Computed values

[ωB97M-V//ωB97X-D3(BJ)] gas-phase dissociation ZnCl(OEt)⁻ → ZnCl⁻ + OEt (remark: not checked against measurements; a structure keeps a stray imaginary mode): reaction energy for dissociation at 0 K = 2.07 eV